surface reaction CH₃CH₂I_ads → CH₃CHI_ads + H_ads on Mo(110) with 10.7 × 10¹⁴ cm⁻² of preadsorbed F, surface cell area 1.12 nm² / harmonic transition-state theory on r2SCAN+rVV10//rev-vdW-DF2 (remark: the same calculation in rev-vdW-DF2 missed its lab check on clean surfaces' barriers; the layer has a lower arrangement that the search missed; the layer rearranges into a higher form than its reference, and a lower one may exist) / log10 k_f(200 °C) in s⁻¹ 0.4 / log10 k_f(300 °C) in s⁻¹ 2.4 / log10 k_f(400 °C) in s⁻¹ 3.9
aqueous-phase conversion of [Mo(H₂O)₆]³⁺ to [Mo(C₄H₄O₆)(H₂O)₃]⁺ by uptake of C₄H₄O₆²⁻ and loss of 3 H₂O, ligand, in any protonation state: L-tartrate / PBE0-D3(BJ)/SMD//B3LYP-D4 with no outer waters (remark: the same calculation in ωB97M-V/SMD missed its lab check; the method's mean absolute error on like measurements is 10.0 log units) / log₁₀ K_bind (25 °C) 18.9
single Zn adatom on the Au(100) surface / r2SCAN+rVV10 / energy change on exchange with a top-layer atom 0.218 eV
the gas-phase dissociation PdCl2(cod)⁻ (rearranged) → PdCl(cod)⁻ (rearranged) + Cl, cod: 1,5-cyclooctadiene / ωB97M-V//ωB97X-D3(BJ) (remark: not checked against measurements) / fragmentation energy at 0 K 3.07 eV
hexagonal La₂O₃, lanthanum-site manganese (Mn_La), charge -1, spin 5/2, about C3v symmetry, nucleus: La with 7 O at 2.39 to 2.73 Å, 5.83 Å from the atom with the most spin, mean of 3 alike / HSE06 (remark: hardly checked against measurements for such a metal; the isotropic part lacks core polarization) / smallest-magnitude principal value of the ¹³⁹La hyperfine tensor 0.23 MHz / principal ¹³⁹La hyperfine coupling of second-largest magnitude 0.25 MHz / largest-magnitude principal value of the HFC tensor A(¹³⁹La) 0.57 MHz
CSi (No. 216), knocked-on carbon atom, primary knock-on atom with 4 bonds to Si, given 35.7 eV of kinetic energy along [-0.2 -1 -0.57], 29° from head-on with a bonded neighbor, aimed 0.9 Å wide of the Si atom 1.6 Å ahead, one 184-atom simulation at 0 K / r2SCAN molecular dynamics / PKA kinetic energy at t = 24.54 fs 2.10 eV / PKA kinetic energy at t = 36.86 fs 1.11 eV / PKA kinetic energy at t = 56.19 fs 0.60 eV / PKA kinetic energy at t = 80.79 fs 0.25 eV / PKA kinetic energy at t = 121.63 fs 0.71 eV / PKA kinetic energy at t = 181.05 fs 0.24 eV
α-Al₂O₃ (No. 167), oxygen-site nitrogen (N_O), total magnetic moment 0 μB for q = +1 and 1 μB for q = 0 / DD-r2SCAN (remark: the spin is unsure; a lower electronic state was found; one vibration describes it poorly; such values missed their lab check) / Huang–Rhys S of the final charge state +1 after a vertical transition at the geometry of charge state 0 28 / accepting-mode phonon energy ħΩ for charge state +1, along the +1/0 configuration coordinate 71 meV / Huang–Rhys S of the final charge state 0 after a vertical transition at the geometry of charge state +1 97 / accepting-mode phonon energy ħΩ for charge state 0, along the +1/0 configuration coordinate 54 meV / PL FWHM (0 K, electron capture, initial charge +1) 1.37 eV
ZrSSe (S-Zr-Se upward) stacked on GaSe in the AbbA BcA configuration, stacking written from the bottom layer up, anion sites capitalized, lattice mismatch fully accommodated by strain / LDA (remark: not checked against measurements) / VB edge position relative to E_vac on the upper side -6.023 eV / CBM energy referenced to the top-surface vacuum level -5.476 eV
hydroxylated (1̄11) surface of monoclinic HfO₂ with 2.3 terminal OH/nm² and 2.3 bridging OH/nm², band of the Hf-O stretch of O bonded to Hf and Si (mixed with the antisymmetric Hf-O stretch of O bonded to three Hf and Si; one mode per cell) at the reacting site after the step O-H* + Si2Cl6 → O-Si(SiCl3)Cl2* + HCl (SiCl3 = trichlorosilyl), cell area 1.3 nm² / PBEsol (remark: not checked against measurements; the product may have lower forms) / out-of-plane IR intensity per cell 14 km/mol
wurtzite GaN, beryllium-beryllium pair (Be_Ga–Be_Ga), charge -1, Cs symmetry, local vibrational mode: the 5th highest of 9, in a phonon gap / r2SCAN (remark: its lab check passed, but had no case like this) / harmonic wavenumber ν̃ 475 cm-1
Si(100)-(2×1) with two H atoms per dimer, one at each end, C atom (in C4H12N2Sb; bonded to 3 H and N; one of 4 alike) of the adsorbed product of the step Si-H* + Sb(NMe2)3 → Si-Sb(NMe2)2* + HNMe2, 0.85 nm⁻² coverage / HSE06 ΔSCF on r2SCAN+rVV10 geometries (remark: not checked against measurements; the product may have lower forms; less sure, as electrons probably drifted into a level that the hole pulls down) / core-level C 1s binding-energy shift (relative to C bonded to 3 H and N in gaseous Sb(NMe2)3) -0.98 eV
regular C-C bond with added H and OH near the interface of SiO2 on the polar faces of 4H-SiC (model 4), 1.1 Å into the 4H-SiC from its (0001) silicon-face interface with SiO₂ (interface 1) / HISS (remark: one site in one model; the defect moves or rebonds away from this site; a lower structure may be missing; its depth differs with its charge; not checked against measurements) / binding energy (positive if bound) relative to a free H atom and a free OH radical (charge +1 before and after) 5.02 eV
transition state for gas-phase ligand exchange between SiH(CH₂CH₃)(CH₃)₂ and Zn(C₂H₅)₂ to give SiH(CH₂CH₃)₂(CH₃) and Zn(C₂H₅)(CH₃), on the singlet potential energy surface / ωB97X-D3(BJ) / d(Zn–C) of the forming bond 2.23 Å / Mayer bond order of the forming Zn-C bond 0.43
zinc blende AlN with Li on 8.33% of the cation sites and Hf on 16.7% of the cation sites, stress-free, one quasi-random Al36Hf8Li4N48 cell / r2SCAN+rVV10 / mean Al charge state from Bader partitioning, positive for electron loss 2.49 e / mean Li charge state from Bader partitioning, positive for electron loss 0.87 e / mean Hf charge state from Bader partitioning, positive for electron loss 2.29 e / mean N charge state from Bader partitioning, positive for electron loss -2.32 e
zinc-blende GaP (No. 216), zinc-vacancy pair (Zn_Ga–v_P), charge +1, spin 1/2, about C3v symmetry, nucleus: Ga with 4 P at 2.36 to 2.39 Å, 3.7 Å from the atom with the most spin, mean of 3 alike / PBEsol on HSE06 geometries (remark: this charge is never the stable one) / N↑ − N↓ in the atom's Voronoi cell 0.008 electrons
Ti_5/ML-MoTe₂ (ML = monolayer), lowest-energy isomer identified, without surface reaction / rev-vdW-DF2 (remark: the same calculation in r2SCAN+rVV10 missed its lab check; rests on an intact structure that is metastable against reacting with the surface) / detachment energy of one atom to an isolated adatom 2.35 eV